Compound; Case; Theory; Remark; Result
In-Ga-Zn oxide (amorphous, 2:2:1 metal atomic ratio); "O atom (bonded to 2 In and 1 Ga; 3.12 Å from the defect) at interstitial H (charge -1; as a hydroxyl; nearest metals Ga at 2.3 Å, Ga at 2.8 Å, In at 2.9 Å, Zn at 2.9 Å and In at 3.3 Å)"; LAK on r²SCAN geometries; "such values missed their lab check; a learned potential made the glass; metals trap two of the electrons, and in HSE06 such forms are almost never as stable as charge +1; includes a lasting rearrangement of the glass"; ¹⁷O quadrupole coupling constant (C_Q) 3.71 MHz
a-InGaZnO₄ at a low density of 5.53 g/cm³; "O atom (bonded to 1 Ga and 2 Zn; 3.14 Å from the defect) at interstitial H (charge +1; as a hydroxyl; nearest metals Zn at 2.5 Å, In at 2.6 Å, Zn at 2.6 Å, Ga at 2.7 Å and Zn at 2.9 Å)"; LAK on r²SCAN geometries; "such values missed their lab check; a learned potential made the glass; the structure isn't a minimum in HSE06; includes a lasting rearrangement of the glass"; ¹⁷O quadrupole coupling constant (C_Q) -3.53 MHz
amorphous ternary oxide containing indium and zinc in a mole ratio of 1 to 1; "O atom (bonded to 1 In and 3 Zn; 3.17 Å from the defect) at an O vacancy (charge 0; the missing O was bonded to 3 In and 1 Zn; nearest metals Zn at 1.9 Å, In at 2.1 Å, In at 2.2 Å, In at 2.7 Å and Zn at 3.3 Å)"; DFT-r2SCAN; "such values missed their lab check; a learned potential made the glass; the structure isn't a minimum in HSE06; it may ionize in a larger cell"; "¹⁷O quadrupole coupling constant (C_Q) -1.77 MHz; EFG asymmetry parameter η 0.50"
In-Ga-Zn oxide (amorphous, 1:2:1 metal atomic ratio); "O atom (bonded to 3 Ga; 3.00 Å from the defect) at an O vacancy holding two H (charge +2; as one H on metal and a hydroxyl; the missing O was bonded to 1 In, 2 Ga and 1 Zn; nearest metals Zn at 1.8 Å, In at 2.0 Å, Ga at 2.4 Å, Ga at 2.8 Å and Ga at 3.2 Å)"; DFT-r2SCAN; "such values missed their lab check; a learned potential made the glass; includes a lasting rearrangement of the glass"; "¹⁷O quadrupole coupling constant (C_Q) 4.36 MHz; EFG asymmetry parameter η 0.34"
amorphous In₂O₃; O atom (bonded to 3 In at 2.06 to 2.21 Å), quenched structure 4, no defects; DFT-r2SCAN; "such values missed their lab check; a learned potential made the glass"; "¹⁷O quadrupole coupling constant (C_Q) 4.69 MHz; EFG asymmetry parameter η 0.10"
amorphous ternary oxide containing indium and zinc in a mole ratio of 1 to 3; O atom (bonded to 4 Zn at 1.94 to 2.08 Å), quenched structure 3, no defects; HSE06 on r²SCAN geometries; "such values missed their lab check; a learned potential made the glass"; ¹⁷O quadrupole coupling constant (C_Q) 3.44 MHz
amorphous In-Ga-Zn oxide (In:Ga:Zn = 1:3:2); O atom (bonded to 1 In and 2 Ga at 1.84 to 2.19 Å), defect-free, quenched sample 5; LAK on r²SCAN geometries; "such values missed their lab check; a learned potential made the glass"; ¹⁷O quadrupole coupling constant (C_Q) 4.01 MHz
In-Ga-Zn oxide (amorphous, 2:1:3 metal atomic ratio); "O atom (bonded to 3 In and 1 Zn; 3.59 Å from the defect) at interstitial H (charge -1; as H on metal; nearest metals Ga at 1.6 Å, Ga at 2.0 Å, Zn at 2.6 Å, Zn at 3.1 Å and In at 3.3 Å)"; HSE06 on r²SCAN geometries; "such values missed their lab check; a learned potential made the glass; usually not the lowest form at this charge"; ¹⁷O quadrupole coupling constant (C_Q) 4.38 MHz